First-principles data

At the RPBE//PBE0-D3(BJ) level, the gas-phase reaction Si(CH3)3(N(C(CH3)(NCH3))(CH3)) → Si(CH3)3(NC(CH3)(NCH3)) + CH3 (remark: not checked against measurements; a species has a lower, rearranged form) shows a 298 K enthalpy of reaction of 270.8 kJ mol⁻¹.
According to CCSD(T)//PBE0-D3(BJ), the gas-phase reaction Ti(C5Me5)(OMe)3 + H2O → Ti(OH)(OMe)3 + C5Me5H (remark: not checked against measurements) has a molar enthalpy of reaction, Δ_rH_m, at 298 K of 33.0 kJ mol⁻¹.
At the ωB97M(2)//PBE0-D3(BJ) level, the gas-phase reaction SiMe2(NMe2)2 + H2O → SiMe(NMe2)2(OH) + CH4 shows a molar enthalpy of reaction, Δ_rH_m, at 298 K of -115.9 kJ mol⁻¹.
At the PBE0-D3(BJ) level, the gas-phase reaction ZnBr2 → ZnBr + Br shows a 298 K enthalpy of reaction of 366.6 kJ mol⁻¹ and a ΔrS at 298 K, 1 bar of 136 J/(mol K).
According to r²SCAN-D4//ωB97X-D3(BJ), the gas-phase abstraction reaction of MoO₂Br₂ with SiH₃ to give MoO₂Br and SiH₃Br (remark: the same calculation in ωB97M-V missed its lab check on transition metals' reaction enthalpies) has a H(products) − H(reactants) at 298 K of -8.1 kJ mol⁻¹.
At the ωB97M(2)//PBE0-D3(BJ) level, the gas-phase reaction Al(CH3CH(CH3)O)(N(CH3)2)2 → Al(CH3CH(CH2)O)(N(CH3)2) + HN(CH3)2 (remark: not checked against measurements) shows a 298 K enthalpy of reaction of 170.7 kJ mol⁻¹.
According to CCSD(T)//PBE0-D3(BJ), the gas-phase reaction ZnH(OiPr) → Zn + iPrOH (remark: not checked against measurements) has a molar enthalpy of reaction, Δ_rH_m, at 298 K of 39.7 kJ mol⁻¹.
At the PBE0-D3(BJ) level, the gas-phase reaction SiH2(NMe2)2 + H2O → SiH2(NMe2)(OH) + HNMe2 (remark: not checked against measurements) shows a molar enthalpy of reaction, Δ_rH_m, at 298 K of -32.9 kJ mol⁻¹ and a molar reaction entropy Δ_rS_m at 298 K and 1 bar of 28 J/(mol K).
According to PBE0-D3(BJ), the gas-phase reaction vtms → SiH(CH3)3 + C2H2 (vtms: vinyltrimethylsilane, SiC5H12) (remark: not checked against measurements) has a 298 K enthalpy of reaction of 200.8 kJ mol⁻¹ and a ΔrS at 298 K, 1 bar of 137 J/(mol K).
According to PBE0-D3(BJ), the gas-phase reaction Al(CH3CH(CH3)O)(CH3)2 → Al(CH3)2 + CH3CH(CH3)O (remark: not checked against measurements) has a 298 K enthalpy of reaction of 463.9 kJ mol⁻¹ and a ΔrS at 298 K, 1 bar of 170 J/(mol K).
At the rev-vdW-DF2//PBE0-D3(BJ) level, the gas-phase reaction cyclo[CH(CH2CH3)CH2CH2CH2CH2CH2] → cyclo[CH(CH2)CH2CH2CH2CH2CH2] + CH3 (remark: not checked against measurements) shows a 298 K enthalpy of reaction of 365.3 kJ mol⁻¹.
According to r²SCAN-D4//ωB97X-D3(BJ), the gas-phase ligand exchange Ru(C2H5)Cp(CO)2 + AlCl3 → RuCpCl(CO)2 + Al(C2H5)Cl2 (remark: not checked against measurements) has a H(products) − H(reactants) at 298 K of 60.8 kJ mol⁻¹.
At the ωB97M(2)//PBE0-D3(BJ) level, the gas-phase reaction Ti(MeCp)(OiPr)3 → Ti(MeCp)(OH)(OiPr)2 + propene (remark: not checked against measurements) shows a molar enthalpy of reaction, Δ_rH_m, at 298 K of 78.1 kJ mol⁻¹.
According to rev-vdW-DF2//PBE0-D3(BJ), the gas-phase reaction Al(acac)Cl2 → Al(CH3C(O)CHC(CH2)O)Cl + HCl (acac: acetylacetonate) (remark: not checked against measurements) has a 298 K enthalpy of reaction of 284.1 kJ mol⁻¹.
According to PBE0-D3(BJ)//ωB97X-D3(BJ), the gas-phase ligand exchange Pt(CH3)3Cp + SiH2Cl2 → Pt(CH3)2CpCl + SiH2ClCH3 (remark: not checked against measurements) has a H(products) − H(reactants) at 298 K of 14.5 kJ mol⁻¹.
According to ωB97M(2)//PBE0-D3(BJ), the gas-phase reaction Al(EtCp)(CH3)2 → AlH(CH3)2 + cyclo[C(CHCH3)CHCHCHCH] (remark: the same calculation in ωB97M-V missed its lab check) has a 298 K enthalpy of reaction of 178.4 kJ mol⁻¹.